DFT results

BEEF-vdW run on hexagonal Ni3N, S_N, doped with 25% sulfur finished: density of states N(E) averaged over approximately EF ± 0.4 eV = 0.638 states/eV per atom
GGA-PBEsol run on In3BN4 (space group P-43m), neutral In vacancy, 64-atom cell, from the pure elements finished: ΔEf = 4.75 eV
MS2 run on Ba2SrTiAl2O9 (space group No. 164) (remark: doubtful: it includes the strain energy of another functional's geometry) finished: alloy formation enthalpy from the P-3m1 parent compounds Sr3TiAl2O9 and Ba3TiAl2O9 = 5.204 meV/atom
DFT-LDA run on TaNbAl2F10 (space group C2/m) (remark: doubtful: it includes the strain energy of another functional's geometry) finished: ΔEf = -2.79 eV/atom
r²SCAN run on rock-salt SnSe, B_Sn, sublattice concentration 1/16 finished: lattice parameter a = 6.090 Å, average nearest-neighbor distance at the 6-coordinate dopant site = 2.599 Å
DFT-LDA run on TiVO4 (space group No. 109) finished: density of states N(E) averaged over approximately EF ± 0.4 eV = 0.377 states/eV per atom, spin polarization P close to the Fermi level = 56.95 %, largest on-site spin moment = 0.910 μ_B
r²SCAN+D3(BJ) run on GaS2 (space group No. 2), freestanding sheet, 1 ML finished: cleavage energy = 0.28 J m-2
HSE run on Ba2AgZn3Sb4 (space group C222), Ge substituting for Sb (site 1 of 3), 1 in 12 finished: substitution energy E_sub = 0.22 eV
HSE run on NaLiBe2Sb2 (space group P4mm) finished: calculated band gap = 1.31 eV
HISS run on Ga2BiSbO8 (space group No. 65), V_Ga^0, 48-atom supercell finished: calculated HOMO-LUMO energy gap ΔEHL = 1.224 eV, net spin magnetisation per cell = 3 μ_B, largest on-site spin moment = 0.851 μ_B
HSE run on (110)-oriented Ti2TaGe surface (space group No. 123), thickness t = 9.4 Å finished: calculated band gap = 0.00 eV
GGA-PBEsol run on HfTi3C2Si2 (space group No. 6), V_Ti^0 (site 3 of 3), 32-atom supercell finished: density of states N(E) averaged over approximately EF ± 0.4 eV = 0.430 states/eV per atom
GGA-PBEsol run on Ba3TiAl2O9 (space group No. 164) finished: ΔEf = -2.86 eV/atom
r²SCAN+D3(BJ) run on Al2Se3 (space group No. 156), Al_i^0, 45-atom supercell finished: displacement d_max of the most displaced host atom = 0.435 Å
GGA-PBEsol run on RbNbS3 (space group No. 8), As_S (site 3 of 4), sublattice concentration 1/18 finished: lattice parameter a = 9.708 Å, b-axis length = 13.81 Å, c-axis lattice parameter = 6.058 Å, change in average atomic volume = 0.197 %
GGA-PBEsol run on Sc3ZrO6 (space group P21/m), neutral O vacancy (site 2 of 6), 40-atom cell finished: density of states N(E) averaged over approximately EF ± 0.4 eV = 0.131 states/eV per atom
r²SCAN run on ZrTi2Mo (space group No. 123) finished: density of states N(E) averaged over approximately EF ± 0.4 eV = 1.391 states/eV per atom
r²SCAN run on RuCo2Cu (space group P4/mmm) finished: density of states N(E) averaged over approximately EF ± 0.4 eV = 0.530 states/eV per atom, spin polarization P close to the Fermi level = -22.48 %, largest on-site spin moment = 2.138 μ_B
optB88-vdW run on Zr2Ru3In (space group No. 123), In_Ru^0 (next to 4 In, 6 Ru and 4 Zr), 24-atom cell, chemical potentials of the pure elements (remark: doubtful: it includes the strain energy of another functional's geometry) finished: ΔEf = 1.94 eV
r²SCAN run on YNi4Ga2Al (space group No. 166) finished: elastic tensor component C33 = 157.0 GPa, elastic tensor component C44 = 56.93 GPa, polycrystalline Poisson's ratio ν (Hill average) = 0.303, longitudinal wave speed cL in a polycrystal = 5.369 km/s, transverse acoustic velocity vT in polycrystalline form = 2.856 km/s, θD^el = 392.3 K
HSE run on GeSi2 (space group No. 10) finished: calculated maximum bandgap in the neighbourhood of the Fermi energy = 1.119 eV, calculated HOMO-LUMO energy gap ΔEHL = 1.119 eV
optB88-vdW run on MnCoAl12 (space group No. 38), V_Al^0 (next to 10 Al and 1 Co), 28-atom cell, chemical potentials of the pure elements (remark: doubtful: it includes the strain energy of another functional's geometry) finished: ΔEf = -0.11 eV
r²SCAN run on Fe5Co2Ni (space group No. 6), Ni_Fe^0 (next to 1 Co, 5 Fe and 2 Ni), 32-atom supercell finished: mean outward relaxation of the nearest neighbours around the defect = 0.009 Å, displacement d_max of the most displaced host atom = 0.043 Å
r²SCAN run on tetragonal Pt2Si, Mn_Pt, sublattice concentration 1/16 finished: substitution energy E_sub = 1.26 eV